Task: estimate the transition-state theory on rev-vdW-DF2//r2SCAN+rVV10 result for the reaction O-H* + Mo(C6H6)2 → O-Mo(C6H6)(C6H6·H)* at a full inhibitor layer of bis(dimethylamino)dimethylsilane (bound by SiMe2(NMe2)2 + H* → SiC4H12N* + C2H7N; 2.1 per nm²) on a-SiO<sub>2</sub> (4.1 OH/nm²) (at a gas pressure of 10 Pa, in a 1.45 nm² simulation cell) (remark: not checked against measurements; one patch of a glass that a learned potential made; the slab has a lower form; with estimated vibrations).
Answer: log10 of the first-order rate constant for reaction of the adsorbed species, in s⁻¹, at 250 °C -11.2

Q: What does transition-state theory on ωB97M-V//r2SCAN+rVV10 give for the reaction Ta(NtBu)(NMe2)3 → TaC10H27N4* (in which the surface's N-Si bond parts; Ta(NtBu)(NMe2)3 = (tert-butylimido)tris(dimethylamido)tantalum) on a-Si<sub>3</sub>N<sub>4</sub> with 4.3 NH<sub>2</sub>/nm² and 4.3 NH/nm² (at a gas pressure of 10 Pa, in a 1.16 nm² simulation cell) (remark: r2SCAN+rVV10 missed its lab check on sticking probabilities; crowded by its periodic images; its edge-sharing tetrahedra may be unusually reactive; one patch of a glass that a learned potential made; the slab has a lower form; with estimated vibrations)?
A: The log10 of the first-order rate constant for reaction of the adsorbed species, in s⁻¹, at 250 °C is -0.3.

Q: What does transition-state theory on optB88-vdW//r2SCAN+rVV10 give for the reaction Mo(NtBu)2(NMe2)2 → Mo(NtBu)(NMe2)2* + NtBu* (Mo(NtBu)2(NMe2)2 = bis(tert-butylimido)bis(dimethylamido)molybdenum) on bare tungsten(110) (at a gas pressure of 10 Pa, in a 1.48 nm² simulation cell) (remark: r2SCAN+rVV10 missed its lab check on sticking probabilities; other bonds change too; the saddle covers only part of the step; with estimated vibrations)?
A: The log10 of the first-order rate constant for reaction of the adsorbed species, in s⁻¹, at 250 °C is 11.1.

Q: What does transition-state theory on rev-vdW-DF2//r2SCAN+rVV10 give for the reaction [CH3O3S]* + MoO2Cl2 → Cl* + [CH3O3S]MoO2Cl* at a full inhibitor layer of methanesulfonic acid (bound by MeSO3H → CH3SO3* + ½ H2; 5.9 per nm²) on bare molybdenum(110) (at a gas pressure of 10 Pa, in a 1.54 nm² simulation cell) (remark: not checked against measurements; the top may be a constrained point on the way into the layer; with estimated vibrations)?
A: The log10 of the first-order rate constant for reaction of the adsorbed species, in s⁻¹, at 400 °C is -1.8.

Q: What does transition-state theory on optB88-vdW//r2SCAN+rVV10 give for the reaction O-H* + Hf(MeCp)2Me2 → O-Hf(MeCp)Me2* + MeCpH (Hf(MeCp)2Me2 = dimethylbis(methylcyclopentadienyl)hafnium) on a-Al<sub>2</sub>O<sub>3</sub> (7.2 OH/nm²) (at a gas pressure of 10 Pa, in a 2.22 nm² simulation cell) (remark: r2SCAN+rVV10 missed its lab check on sticking probabilities; includes a surface proton's move; one patch of a glass that a learned potential made; the slab has a lower form; with estimated vibrations)?
A: The log10 of the first-order rate constant for reaction of the adsorbed species, in s⁻¹, at 250 °C is 4.2.

Q: What does transition-state theory on optB88-vdW//r2SCAN+rVV10 give for the reaction HfCpCl3 → Hf(C5H5)Cl2* + Cl* (HfCpCl3 = trichloro(cyclopentadienyl)hafnium) at a full inhibitor layer of butanethiol (bound by BuSH → C4H9S* + ½ H2; 5.7 per nm²), less one molecule per cell, on bare ruthenium(0001) (at a gas pressure of 10 Pa, in a 1.57 nm² simulation cell) (remark: not checked against measurements; from a constrained structure, not a true saddle; the inhibitors move aside, over an unknown barrier; the top may be a constrained point on the way into the layer; with estimated vibrations)?
A: The log10 of the first-order rate constant for reaction of the adsorbed species, in s⁻¹, at 250 °C is 1.7.

Task: estimate the transition-state theory on rev-vdW-DF2//r2SCAN+rVV10 result for the reaction [C2F3O2]* + Ru(tmm)(CO)3 → [C2F3O2]Ru(tmm)(CO)2* + CO (Ru(tmm)(CO)3 = tricarbonyl(trimethylenemethane)ruthenium) at a full inhibitor layer of CF3COOH (bound by CF3COOH → C2O2F3* + ½ H2; 5.6 per nm²) on clean TiN(100) (at a gas pressure of 10 Pa, in a 1.78 nm² simulation cell) (remark: not checked against measurements; from a constrained structure, not a true saddle; its electronic state is in doubt; with estimated vibrations).
Answer: log10 of the first-order rate constant for reaction of the adsorbed species, in s⁻¹, at 250 °C -66.9

Q: What does transition-state theory on optB88-vdW//r2SCAN+rVV10 give for the reaction [C5H5N]H* + HfCl4 → [C5H5N]HfCl3* + HCl at a full inhibitor layer of pyridine (bound by pyridine + H* → C5H6N*; 1.4 per nm²) on a-TiO<sub>2</sub> (4.1 OH/nm²) (at a gas pressure of 10 Pa, in a 1.46 nm² simulation cell) (remark: not checked against measurements; a lower path may exist; an unconfirmed saddle; one patch of a glass that a learned potential made; the reference layer relaxed to a lower form; with estimated vibrations)?
A: The log10 of the first-order rate constant for reaction of the adsorbed species, in s⁻¹, at 250 °C is -2.0.

Q: What does transition-state theory on rev-vdW-DF2//r2SCAN+rVV10 give for the reaction [C4H10O3P]* + Ru(dmbd)(CO)3 → [C4H10O3P]Ru(dmbd)(CO)2* + CO (Ru(dmbd)(CO)3 = tricarbonyl(2,3-dimethylbutadiene)ruthenium) at a full inhibitor layer of butylphosphonic acid (bound by BuPO3H2 → PC4H10O3* + ½ H2; 5.4 per nm²) on bare copper(111) (at a gas pressure of 10 Pa, in a 1.48 nm² simulation cell) (remark: not checked against measurements; from a constrained structure, not a true saddle; with estimated vibrations)?
A: The log10 of the first-order rate constant for reaction of the adsorbed species, in s⁻¹, at 250 °C is -45.4.

Q: What does transition-state theory on optB88-vdW//r2SCAN+rVV10 give for the reaction O-H* + MoO2Cl2 → O-MoOCl2(OH)* on amorphous HfO2 with 6.7 OH per nm² (1.19 nm² cell, gas at 10 Pa) (remark: r2SCAN+rVV10 missed its lab check on sticking probabilities; a higher saddle may lie on the way; one patch of a glass that a learned potential made; with estimated vibrations)?
A: The log10 of the first-order rate constant for reaction of the adsorbed species, in s⁻¹, at 250 °C is 10.1.

Task: estimate the transition-state theory on optB88-vdW//r2SCAN+rVV10 result for the reaction MoCl5 → MoCl4* + Cl* at a full inhibitor layer of butylphosphonic acid (bound by BuPO3H2 + OH* → PC4H10O3* + H2O; 4.5 per nm²), less one molecule per cell, on hydroxylated m-ZrO<sub>2</sub>(-111) with 4.5 bridging OH/nm² (at a gas pressure of 10 Pa, in a 1.33 nm² simulation cell) (remark: not checked against measurements; an unconfirmed saddle; the reference layer relaxed to a lower form; with estimated vibrations).
Answer: log10 of the first-order rate constant for reaction of the adsorbed species, in s⁻¹, at 400 °C -0.7

Task: estimate the transition-state theory on optB88-vdW//r2SCAN+rVV10 result for the reaction Si-H* + SiMe3(NMe2) → Si-NMe2* + SiHMe3 (SiMe3(NMe2) = (dimethylamino)trimethylsilane) on fully H-covered 4H-SiC(0001) with one adatom on each top Si site (at a gas pressure of 10 Pa, in a 0.98 nm² simulation cell) (remark: r2SCAN+rVV10 missed its lab check on sticking probabilities; on the hexagonally stacked one of this polytype's two terraces; with estimated vibrations).
Answer: log10 of the first-order rate constant for reaction of the adsorbed species, in s⁻¹, at 250 °C -24.1

Task: estimate the transition-state theory on rev-vdW-DF2//r2SCAN+rVV10 result for the reaction Si-H* + Ru(PhEt)(Et-chd) → Si-Ru(Et-chd)(PhEt·H)* (Ru(PhEt)(Et-chd) = (1-ethyl-1,4-cyclohexadiene)(ethylbenzene)ruthenium) on 2×1-reconstructed Si(100) with both atoms of each dimer terminated by one H apiece (at a gas pressure of 10 Pa, in a 1.18 nm² simulation cell) (remark: this method missed its lab check on sticking probabilities; a higher saddle may lie on the way; a lower path may exist; crowded by its periodic images; with estimated vibrations).
Answer: log10 of the first-order rate constant for reaction of the adsorbed species, in s⁻¹, at 250 °C 0.1

Task: estimate the transition-state theory on HSE06-D3(BJ)//r2SCAN+rVV10 result for the reaction Ru(cymene)(chd) → C16H21Ru* + H* (by C-H scission; Ru(cymene)(chd) = (1,3-cyclohexadiene)(p-cymene)ruthenium) on amorphous WO3 with 4.1 OH per nm² (a model of tungsten's native oxide) (1.46 nm² cell, gas at 10 Pa) (remark: r2SCAN+rVV10 missed its lab check on sticking probabilities; a lower path may exist; an electron probably moves on adsorption; its electronic state is in doubt; one patch of a glass that a learned potential made; the adsorbed molecule is an ion; with estimated vibrations).
Answer: log10 of the first-order rate constant for reaction of the adsorbed species, in s⁻¹, at 250 °C 0.5